Calculations on Ba₆PtSr₃ (Cmcm) with DFT-r2SCAN yield a mean Bader charge on barium atoms of 0.50 e, a mean Bader charge on strontium atoms of -0.26 e and a mean Bader charge on platinum atoms of -2.16 e.

With DFT-r2SCAN, we obtain for CuNi₈Sc₃ (R3m) a mean Bader charge on scandium atoms of 1.55 e, a mean Bader charge on nickel atoms of -0.56 e and a mean Bader charge on copper atoms of -0.17 e.

Calculations on SmCo2Ge2 (I4/mmm) with DFT-r2SCAN yield a mean Bader charge on samarium atoms of 1.58 e, a mean Bader charge on cobalt atoms of -0.26 e and a mean Bader charge on germanium atoms of -0.54 e.

Calculations on Au₂Bi₆NiPd (P2₁/c) with r²SCAN+rVV10 yield a mean Bader charge on nickel atoms of -0.30 e, a mean Bader charge on palladium atoms of -0.39 e, a mean Bader charge on gold atoms of -0.60 e and a mean Bader charge on bismuth atoms of 0.32 e.

Calculations on KCmGeS₄ (P2₁) with r²SCAN+rVV10 yield a mean Bader charge on potassium atoms of 0.85 e, an average QTAIM charge on Cm of 1.89 e, a mean Bader charge on germanium atoms of 1.40 e and a mean Bader charge on sulfur atoms of -1.03 e.

With DFT-r2SCAN, we obtain for O₈TlV₂Y (I-4m2) a mean Bader charge on thallium atoms of 1.83 e, a mean Bader charge on yttrium atoms of 2.31 e, a mean Bader charge on vanadium atoms of 2.27 e and a mean Bader charge on oxygen atoms of -1.08 e.

With r²SCAN+rVV10, we obtain for AlCrIn₂Te₆ (C2/c) a mean Bader charge on indium atoms of 0.83 e, a mean Bader charge on aluminum atoms of 1.95 e, a mean Bader charge on chromium atoms of 1.03 e and a mean Bader charge on tellurium atoms of -0.77 e.

With DFT-r2SCAN, we obtain for Cu₇O₁₆Y₄ (P-1) a mean Bader charge on yttrium atoms of 2.26 e, a mean Bader charge on copper atoms of 1.24 e and a mean Bader charge on oxygen atoms of -1.11 e.

With r²SCAN+U, we obtain for MnFeF5·2H2O (Imma) a mean Bader charge on manganese atoms of 1.69 e, a mean Bader charge on iron atoms of 2.14 e, a mean Bader charge on oxygen atoms of -1.26 e, a mean Bader charge on hydrogen atoms of 0.64 e and a mean Bader charge on fluorine atoms of -0.78 e.

Calculations on CuHO₅STl (P2₁/m) with r²SCAN+U+rVV10 yield a mean Bader charge on thallium atoms of 0.84 e, a mean Bader charge on copper atoms of 1.31 e, a mean Bader charge on hydrogen atoms of 0.62 e, a mean Bader charge on sulfur atoms of 4.03 e and a mean Bader charge on oxygen atoms of -1.36 e.

With DFT-r2SCAN, we obtain for LiCaGdSe3 (C2/m) a mean Bader charge on lithium atoms of 0.89 e, a mean Bader charge on calcium atoms of 1.53 e, a mean Bader charge on gadolinium atoms of 1.85 e and a mean Bader charge on selenium atoms of -1.43 e.

Calculations on Mn24Fe5 (Fmm2) with DFT-r2SCAN yield a mean Bader charge on manganese atoms of 0.00 e and a mean Bader charge on iron atoms of -0.02 e.

With DFT-r2SCAN, we obtain for FeCoPdPt (I-4m2) a mean Bader charge on iron atoms of 0.79 e, a mean Bader charge on cobalt atoms of 0.43 e, a mean Bader charge on palladium atoms of -0.37 e and a mean Bader charge on platinum atoms of -0.84 e.

Calculations on S₈SbV₄ (F-43m) with DFT-r2SCAN yield a mean Bader charge on vanadium atoms of 1.50 e, a mean Bader charge on antimony atoms of 1.29 e and a mean Bader charge on sulfur atoms of -0.91 e.

Calculations on C₁₅H₁₀BF₂N₃O₂ (P-1) with r²SCAN+rVV10 yield a mean Bader charge on carbon atoms of 0.12 e, a mean Bader charge on hydrogen atoms of 0.11 e, a mean Bader charge on boron atoms of 2.43 e, a mean Bader charge on oxygen atoms of -0.49 e, a mean Bader charge on nitrogen atoms of -0.90 e and a mean Bader charge on fluorine atoms of -0.86 e.

Calculations on Am6ZrO12 (R-3) with DFT-r2SCAN yield a mean Bader charge on americium atoms of 2.17 e, a mean Bader charge on zirconium atoms of 2.66 e and a mean Bader charge on oxygen atoms of -1.31 e.